Calculated properties

a-InGaZnO₄ (cooling rate 270 K/ps), In atom (with a share of the trapped electrons; neighbours O at 2.09, 2.23, 2.31 and 2.59 Å; nearest metal Zn at 2.50 Å; 4.33 Å from the defect) at interstitial H (charge -1; as a hydroxyl; nearest metals Ga at 2.5 Å, Zn at 2.6 Å, Ga at 2.6 Å, In at 2.8 Å and Ga at 3.0 Å) | LAK ΔSCF on r2SCAN geometries (remark: not checked against measurements; a learned potential made the glass; metals trap two of the electrons, and in HSE06 such forms are almost never as stable as charge +1; includes a lasting rearrangement of the glass; without the cell's charged background, about 0.2 eV higher per unit of positive charge) | In 3d chemical shift in binding energy, referenced to the average of all In sites in the defect-free film: -0.41 eV